Within r2SCAN+rVV10, a shorted thin-film capacitor of wurtzite-structured Al$_{0.75}$Y$_{0.25}$N(0001) with N-terminated TaN(111) as top and bottom electrodes (8-cation-plane alloy slab with ordered zigzag chains of the minor cation, TaN in the NaCl structure epitaxially strained to the slab, atomically abrupt contacts, no domain walls) (remark: not checked against measurements) is found to have a lowest eigenvalue of the in-plane strain tensor of the electrode matched to the film (tension positive) of 3.7 % and a maximum in-plane principal strain applied to the electrode to match the film (positive for tension) of 7.8 %. a shorted capacitor of tetragonal (P4mm) KNbO3 (001) between Co-ended CoAl(001) electrodes (17 cation planes thick, ending in KO, CsCl-type CoAl strained to fit the film, abrupt single-domain model) was studied in r2SCAN+rVV10 (remark: not checked against measurements), where its lowest eigenvalue of the in-plane strain tensor of the electrode matched to the film (tension positive) equals -0.3 % and its maximum in-plane principal strain applied to the electrode to match the film (positive for tension) equals -0.3 %. Within r2SCAN+rVV10, a shorted KNbO$_3$-based FeCAP (P4mm phase, (001) orientation) with Pt(001) electrodes (17 cation planes thick, ending in NbO2, fcc Pt strained to fit the film, abrupt single-domain model) (remark: not checked against measurements) is found to have a lowest eigenvalue of the in-plane strain tensor of the electrode matched to the film (tension positive) of 0.9 % and a maximum in-plane principal strain applied to the electrode to match the film (positive for tension) of 0.9 %. a (001)-oriented ferroelectric BaTiO$_3$ film (P4mm) sandwiched between short-circuited cobalt-terminated CoAl(001) electrodes (film: 17 cation layers, termination: BaO, electrodes: CoAl (CsCl prototype) strained to the film, model: abrupt single-domain) was studied in r2SCAN+rVV10 (remark: not checked against measurements), where its lowest eigenvalue of the in-plane strain tensor of the electrode matched to the film (tension positive) equals -0.5 % and its maximum in-plane principal strain applied to the electrode to match the film (positive for tension) equals -0.5 %.